amorphous Al₂O₃/bixbyite In₂O₃(001) interface with one nearby O atom replaced by C, 2.5 Å into the bixbyite In2O3 from interface 1 by HISS (remark: one site in one model; the defect moves or rebonds away from this site; includes a wider rearrangement of the stack; an unsure charge correction; the same calculation in HSE06 missed its lab check) → transition level above valence band of bixbyite In2O3 (+6/+2) 2.78 eV